At the DFT (PBEsol) level, ordered MgS₀.₅Te₀.₅ (Pmn2₁) (at a pressure of 1.5 GPa) shows a lowest zone-center optical phonon frequency (negative if imaginary) of 41.83 cm⁻¹.

At the DFT (PBEsol) level, Cd4BeS5 (I-4m2) shows an elastic Debye temperature θ_D of 256.6 K.

At the DFT (PBEsol) level, KNa2P (Fm-3m) (remark: doubtful) shows a static dielectric constant of 18.1.

At the hybrid DFT (HSE06) level, In₂MnZnF₆ (indium manganese zinc fluoride) (Fm-3m) (+2% biaxial strain parallel to (110)) shows a V/N of 15.2 Å3/atom.

At the DFT (PBEsol) level, Ni₃SnN (nickel tin nitride) (Pm-3m) (+3% biaxial strain parallel to (111)) (remark: without LO-TO splitting) shows a maximum zone-center phonon frequency (no LO-TO splitting) of 475 cm⁻¹.

At the DFT (LDA) level, Ti4GaC2Se (P-6m2) shows a near-Fermi-level density of states (DOS, window half-width ≈ 0.2 eV) of 0.263 states/eV per atom.

According to WC, SnZn₂Mg₂GeO₈ (C2/m) has a harmonic average of the effective mass of holes over crystal directions of 1.609 mₑ and an enthalpy of mixing ΔH_mix from the Imma end members MgZnSnO₄ and MgZnGeO₄ of 9.538 meV atom⁻¹.

At the N12 level, cubic Laves phase CuBe₂ shows a near-Fermi-level density of states (DOS, window half-width ≈ 0.2 eV) of 0.158 states/eV per atom, a direction-averaged ω_p of 5.875 eV and a direction-averaged ρλ of 13.16 10⁻¹⁶ Ω m².